Simulation summary

Crystal	Symmetry	Theory	Result
orthorhombic Y₅NiSb₂	Pnma, orthorhombic	r²SCAN+rVV10	site moments (Ni) 0.12 μB
orthorhombic AgNiSnS₄	Imma, orthorhombic	DFT-r2SCAN	site moments (Ni) 0.93 μB
orthorhombic Sc₄Co₃Pt	Pmmm, orthorhombic	DFT-r2SCAN	site moments (Pt) 0.07 μB
cubic Ra₂ScCmO₆	Fm3̄m, cubic	DFT-r2SCAN	site moments (Cm) 5.07 μB
orthorhombic Ni₁₄RhPt	Amm2, orthorhombic	DFT-r2SCAN	site moments (Rh) 0.67 μB; site moments (Pt) 0.32 μB
orthorhombic Ra₂US₄	Pbam, orthorhombic	r²SCAN+rVV10	site moments (U) 1.91 μB
cubic TiVRuAl	F4̄3m, cubic	DFT-r2SCAN	site moments (Ti) 0.29 μB; site moments (V) 2.01 μB; site moments (Ru) -0.16 μB
monoclinic Sr₂YPdO₆	P2₁/c, monoclinic	DFT-r2SCAN	site moments (Pd) 0.32 μB
monoclinic NiIBr₄	C2/c, monoclinic	r²SCAN+U+rVV10	site moments (Ni) 1.52 μB; site moments (I) -0.23 μB
hexagonal Ce₅Sn₃	P6₃/mcm, hexagonal	DFT-r2SCAN	site moments (Sn) -0.10 μB
tetragonal FePt₂Au	P4/mmm, tetragonal	DFT-r2SCAN	site moments (Fe) 3.43 μB; site moments (Pt) 0.37 μB
tetragonal Ni₁₄AlAs	P4/mmm, tetragonal	DFT-r2SCAN	site moments (Al) -0.04 μB